According to rev-vdW-DF2, an ordered monolayer of the phosphonic acid C11H23O3P (R-PO(OH)2 → RPO3H* + ½ H2, R = undec-10-enyl) on pristine Pt(111) (3.75 × 10¹⁴ molecules/cm², 1 per cell) (remark: this kind of calculation missed its lab check; such tilts were far too large) has a tilt of the tails from the surface normal of 51 degrees.
At the RPBE-D3//r2SCAN+rVV10 level, CF2 adsorbed on fluorinated rutile GeO2(110), with 5.6 terminal F and 5.6 bridging F per nm² (coverage 0.93 per nm², reacted: CF3 (with F from the surface, on Ge)) (remark: not checked against measurements; depends on the slab's thickness; other products may be lower) shows a reactive adsorption energy from the gas (negative if exothermic) of -1.02 eV.
At the ωB97M-V/SMD//B3LYP-D4 level, the HF2⁻-induced splitting of the Si–N bond of the water-solvated silicon nitride cluster Si(NH2)2(OH)-NHSiH3 (plus 4 explicit H2O, etchant conc. 1 M, proceeding associatively) (remark: this method missed its lab check) shows an electronic energy of the reactant complex relative to the separated reactants of -57.4 kJ/mol, an electronic energy of the first transition state relative to the separated reactants (Si-F forms) of -39.4 kJ/mol, an electronic energy of the first intermediate relative to the separated reactants (adduct) of -112.8 kJ/mol, an electronic energy of the second transition state relative to the separated reactants (H transfer) of -40.2 kJ/mol, an electronic energy of the second intermediate relative to the separated reactants (adduct) of -42.4 kJ/mol and an electronic energy of the third transition state relative to the separated reactants (H transfer) of -41.8 kJ/mol.
At the optB88-vdW//rev-vdW-DF2 level, adsorbed CHCHCHC → adsorbed CHCHCC + adsorbed H on η2-CuAl(001) with Al/Cu termination, lattice axes labelled so that b < c < a (remark: the same calculation in rev-vdW-DF2 missed its lab check) shows an activation barrier from the adsorbed reactant of 1.79 eV.
According to ωB97X-D3(BJ), the transition state of the gas-phase ligand exchange Pt(acac)2 + SiCl4 → Pt(acac)Cl + SiCl3OC(CH3)(CHC(CH3)(O)) (singlet path, step 2 of 2; acac: acetylacetonate) has a Si-O distance (bond that the reaction forms) of 1.74 Å and a Si-O Mayer bond order (bond that the reaction forms) of 0.89.
At the CCSD(T)//ωB97X-D3(BJ) level, the gas-phase ion-pair formation e⁻ + TiF(NMe2) → TiF⁻ + NMe2⁺ (rearranged) + e⁻ (remark: not checked against measurements) shows a thermochemical threshold energy at 0 K of 8.44 eV.
At the r2SCAN+rVV10//rev-vdW-DF2 level, the reaction SiHCl3* → SiHCl2* + Cl* on Ru/Si-terminated CsCl-type RuSi(110) precovered with 2.1 tmm per nm² (0.97 nm² cell, tmm: trimethylenemethane) (remark: the same calculation in rev-vdW-DF2 missed its lab check on clean surfaces' barriers) shows a reverse activation barrier from the separately adsorbed products of 1.94 eV and an energy of the transition state relative to the gas-phase reactant of 0.15 eV.
According to DFT-LDA, a perovskite SrTiO3 supercell of 8 formula units with 2 Ti replaced by Er and 1 O removed (most stable configuration found, fully relaxed, P1 symmetry, pseudocubic a ≤ b ≤ c) (remark: not checked against measurements; the cell is polar, so this may be a frozen ferroelectric's response; omits the quantum motion that keeps real SrTiO3 non-polar; includes local shifts around the defects) has an ionic polarization from formal charges of 12.9 μC/cm².